{"compound": "a single Ti adatom on Cu(110) under 1.5% of biaxial compression", "method": "transition-state theory on PBEsol with r²SCAN+rVV10's prefactor", "remark": "not checked against measurements; the prefactor is assumed, and may be tenfold off; only a scale, as the barrier is under 3 kT", "exchange frequency per pathway with a surface atom at 250 °C [s⁻¹]": 1.4e+11, "exchange frequency per pathway with a surface atom at 400 °C [s⁻¹]": 2.7e+11}
{"compound": "a single W adatom on Mo(110) with Cr in a quarter of its top layer", "method": "transition-state theory on PBEsol", "remark": "not checked against measurements; the added element's arrangement is assumed; the prefactor is assumed, and may be tenfold off", "exchange frequency per pathway with a surface atom at 25 °C [s⁻¹]": 4.4e-16, "exchange frequency per pathway with a surface atom at 100 °C [s⁻¹]": 1.5e-10, "exchange frequency per pathway with a surface atom at 250 °C [s⁻¹]": 0.00032, "exchange frequency per pathway with a surface atom at 400 °C [s⁻¹]": 1.0}
{"compound": "a single Os adatom on Fe(100)", "method": "transition-state theory on RPBE", "remark": "the same calculation in r2SCAN+rVV10 missed its lab check on barriers; the prefactor is assumed, and may be tenfold off", "exchange frequency per pathway with a surface atom at 25 °C [s⁻¹]": 0.047, "exchange frequency per pathway with a surface atom at 100 °C [s⁻¹]": 28, "exchange frequency per pathway with a surface atom at 250 °C [s⁻¹]": 40000, "exchange frequency per pathway with a surface atom at 400 °C [s⁻¹]": 2.3e+06}
{"compound": "a single Cu adatom on one layer of pseudomorphic Co on Rh(111)", "method": "transition-state theory on PBEsol", "remark": "not checked against measurements; the added element's arrangement is assumed; the prefactor is assumed, and may be tenfold off", "exchange frequency per pathway with a surface atom at 25 °C [s⁻¹]": 800, "exchange frequency per pathway with a surface atom at 100 °C [s⁻¹]": 65000, "exchange frequency per pathway with a surface atom at 250 °C [s⁻¹]": 9.7e+06, "exchange frequency per pathway with a surface atom at 400 °C [s⁻¹]": 1.6e+08}
{"compound": "lone Co adatom on the Ga-alloyed Al(111) surface, with Ga in 25% of top-layer sites", "method": "transition-state theory on PBEsol with r²SCAN+rVV10's prefactor", "remark": "not checked against measurements; a lower route may have been missed; the adatom is metastable, as it's lower once it enters or rearranges the surface; functionals disagree on its spin; the added element's arrangement is assumed; the prefactor is assumed, and may be tenfold off", "exchange frequency per pathway with a surface atom at 25 °C [s⁻¹]": 9.4e+08, "exchange frequency per pathway with a surface atom at 100 °C [s⁻¹]": 5e+09, "exchange frequency per pathway with a surface atom at 250 °C [s⁻¹]": 3.3e+10, "exchange frequency per pathway with a surface atom at 400 °C [s⁻¹]": 9.6e+10}